DFT results

We ran DD-r²SCAN on a complex of a substitutional B impurity at the Ge site and a Si vacancy defect (BGe–VSi) in zinc blende GeSi (ordered alloy, ground-state structure in each charge state) (remark: not checked against measurements) and found that its E(+/0) - E_VBM is 0.11 eV, its pressure coefficient of ε(+1/0) − EV is -22 meV/GPa and its pressure derivative of the (+1/0) level depth below the conduction-band minimum is 5 meV/GPa.

When a substitutional P impurity at the Si site (PSi) in tetragonal hafnium orthosilicate (HfSiO4) [I41/amd] (overall spin moment 0 μB when the defect charge is -1, 1 μB when it is -2) is calculated with DFT-r2SCAN (remark: it has rearranged away from the named sites; one charge is never the lowest (negative U); one charge would lose its carrier to a band; the host itself traps this carrier about as well; this method missed its lab check), the E(-/2-) - E_VBM is 6.20 eV and the E_CBM - E(-/2-) is -0.20 eV.

When Zn at an interstitial site (Zn_i) in monoclinic arsenic selenide is calculated with DFT-HSE06 (remark: a lower state may be missing; this method missed its lab check), the E(2+/0) - E_VBM is 1.26 eV and the E_CBM - E(2+/0) is 0.80 eV.

We ran DFT-r2SCAN on N on Ga's site in wurtzite GaN [P63mc] (net spin 1 μB at charge +1 and 0 μB at charge 0) (remark: this method missed its lab check) and found that its E(+/0) - E_VBM is 1.38 eV and its E_CBM - E(+/0) is 0.98 eV.

When Cr on W's site beside O on Se's site in free-standing monolayer 2H-WSe2 is calculated with rev-vdW-DF2 (remark: such values missed their lab check), the E(-/2-) - E_VBM is 2.44 eV, the E_CBM - E(-/2-) is -0.84 eV and the (-1/-2) charge transition level relative to the vacuum level is -2.87 eV.

We ran dielectric-dependent range-separated hybrid r²SCAN on Y_Mo with an adjacent S vacancy in freestanding single-layer 2H-MoS2 (remark: such values missed their lab check) and found that its E(-/2-) - E_VBM is 2.37 eV, its E_CBM - E(-/2-) is 0.38 eV and its (-1/-2) charge transition level relative to the vacuum level is -4.29 eV.

When a complex of a substitutional Li impurity at the Ga site and a substitutional N impurity at the O site (LiGa–NO) in β-gallium(III) oxide (energetically preferred configuration in each charge state) is calculated with DFT-HSE06 (remark: not checked against measurements), the E(3+/2+) - E_VBM is 1.87 eV, the pressure coefficient of ε(+3/+2) − EV is -27 meV/GPa and the pressure derivative of the (+3/+2) level depth below the conduction-band minimum is 73 meV/GPa.

When a complex of a N substitutional and a vacancy (NSi–VSi) in diamond cubic silicon (overall spin moment 1 μB when the defect charge is 0, 0 μB when it is -1) is calculated with DFT-HSE06 (remark: the spin is unsure), the E(0/-) - E_VBM is 0.79 eV and the E_CBM - E(0/-) is 0.35 eV.

We ran DFT-HSE06 on a Cr substitutional (CrGe) in α-germanium (energetically preferred configuration in each charge state) and found that its E(0/-) - E_VBM is 0.39 eV, its pressure coefficient of ε(0/-1) − EV is 3 meV/GPa and its pressure derivative of the (0/-1) level depth below the conduction-band minimum is 47 meV/GPa. Experiment gives Ge (Fd-3m) a defect level above the valence band of 0.12 eV (for Cr, 300 K, acceptor).

When Si on N's site in GaAl7N8 [Cm] (an ordered alloy, on the 2a site with 3 Al + 1 Ga neighbours at a mean 1.91 Å) is calculated with r²SCAN with HSE06 band edges (remark: may be too deep; the host's gap may be too narrow; this method missed its lab check), the E(2+/+) - E_VBM is 1.49 eV and the E_CBM - E(2+/+) is 3.74 eV.

When interstitial Ta in γ-InSe [R3m] is calculated with r²SCAN+rVV10 with HSE06 band edges (remark: a lower state may be missing; spin-orbit coupling matters here, and is left out; less sure for a partly filled d or f shell; a charge may not be stable), the E(2+/+) - E_VBM is 0.87 eV, the E_CBM - E(2+/+) is 0.29 eV, the E(+/0) - E_VBM is 0.91 eV, the E_CBM - E(+/0) is 0.24 eV, the E(0/-) - E_VBM is 0.95 eV and the E_CBM - E(0/-) is 0.21 eV.

We ran rev-vdW-DF2 on N on S's site in free-standing monolayer GeS (puckered) (remark: such values missed their lab check) and found that its E(+/0) - E_VBM is -0.19 eV, its E_CBM - E(+/0) is 1.85 eV, its (+1/0) charge transition level relative to the vacuum level is -5.35 eV, its E(0/-) - E_VBM is 0.56 eV, its E_CBM - E(0/-) is 1.09 eV and its (0/-1) charge transition level relative to the vacuum level is -4.59 eV.

We ran r²SCAN+rVV10 with HSE06 band edges on a substitutional vanadium impurity at the B site in h-boron nitride (remark: less sure for a partly filled d or f shell; an unsure finite-size correction; the host's gap may be too narrow; this method missed its lab check) and found that its E(2+/+) - E_VBM is 0.63 eV and its E_CBM - E(2+/+) is 4.88 eV.

When nitrogen incorporated in place of oxygen in an amorphous oxide of In, Ga and Zn in the atomic ratio 5:1:6 (mean value over the sites) is calculated with DFT-HSE06 (remark: a learned potential made the glass; not checked against measurements, and a related check on crystals missed), the E(+/-) - E_VBM is 1.66 eV.

We ran r²SCAN with HSE06 band edges on a substitutional B impurity at the N site (BN) in monoclinic Al7N8Sc [Cm] (ordered alloy, Wyckoff position 2a, coordinated by 4 Al at an average distance of 1.94 Å) (remark: an unsure finite-size correction; the host's gap may be too narrow) and found that its E(4+/3+) - E_VBM is 1.39 eV, its E_CBM - E(4+/3+) is 3.96 eV, its E(3+/+) - E_VBM is 1.64 eV and its E_CBM - E(3+/+) is 3.70 eV.

When N_O in low-density a-InGaZnO4 (5.24 g/cm³) (site: O, original bond lengths: O–Zn 2.02 and 2.04 Å, O–In 2.22 and 2.23 Å) is calculated with DFT-HSE06 (remark: a learned potential made the glass; not checked against measurements, and a related check on crystals missed; one site in one model; includes a lasting rearrangement of the glass), the E(+/-) - E_VBM is 1.57 eV.

When a substitutional As impurity at the O site (AsO) in cubic STO is calculated with DD-RSH-CAM (remark: this method missed its lab check), the E(3+/+) - E_VBM is 3.01 eV, the E_CBM - E(3+/+) is 1.25 eV, the E(+/-) - E_VBM is 3.15 eV and the E_CBM - E(+/-) is 1.12 eV.

When W at an interstitial site (W_i) in hexagonal lanthana [P-3m1] is calculated with r²SCAN with HSE06 band edges (remark: a lower state may be missing; spin-orbit coupling matters here, and is left out; less sure for a partly filled d or f shell; r2SCAN misplaces the host's 4f levels; the host's gap may be too narrow), the E(2+/+) - E_VBM is 3.33 eV, the E_CBM - E(2+/+) is 1.95 eV, the E(+/0) - E_VBM is 3.94 eV and the E_CBM - E(+/0) is 1.34 eV.

We ran r²SCAN with HSE06 band edges on B at an interstitial site (B_i) in trigonal yttrium oxyfluoride (remark: a lower state may be missing; the host's gap may be too narrow) and found that its E(+/0) - E_VBM is 4.52 eV, its E_CBM - E(+/0) is 2.12 eV, its E(2-/3-) - E_VBM is 5.75 eV and its E_CBM - E(2-/3-) is 0.89 eV.

When W at an interstitial site (W_i) in cubic gallium(III) arsenide is calculated with G0W0 from r²SCAN + r²SCAN relaxation energies (remark: a lower state may be missing; spin-orbit coupling matters here, and is left out; less sure for a partly filled d or f shell; not converged with the cell's size; not checked against measurements), the E(+/0) - E_VBM is 0.91 eV.

When interstitial Co in monoclinic HfO2 [P21/c] (net spin 2 μB at charge +3 and 1 μB at charge +2) is calculated with DFT-HSE06, the E(3+/2+) - E_VBM is 1.04 eV and the E_CBM - E(3+/2+) is 4.68 eV.

When a substitutional O impurity at the N site (ON) in β-silicon nitride (at the N site with 3 Si neighbors (average distance 1.73 Å), spin moment 1 μB in the 0 charge state and 0 μB in the -1 charge state) is calculated with DD-r²SCAN (remark: one charge is never the lowest (negative U)), the E(0/-) - E_VBM is 4.49 eV and the E_CBM - E(0/-) is 2.47 eV.

We ran DD-RSH-CAM on Au at an interstitial site (Au_i) in rutile stannic oxide (remark: a lower state may be missing; spin-orbit coupling matters here, and is left out; less sure for a partly filled d or f shell; the carriers may be the host's own; a charge may not be stable; the host's gap may be too wide; this method missed its lab check) and found that its E(4+/3+) - E_VBM is 0.84 eV and its E_CBM - E(4+/3+) is 3.30 eV.

We ran DD-RSH-CAM on Si on F's site in rutile MgF2 [P42/mnm] (remark: the host's gap may be too wide) and found that its E(+/0) - E_VBM is 10.54 eV, its E_CBM - E(+/0) is 3.67 eV, its E(0/-) - E_VBM is 11.27 eV, its E_CBM - E(0/-) is 2.93 eV, its E(-/2-) - E_VBM is 11.95 eV and its E_CBM - E(-/2-) is 2.26 eV.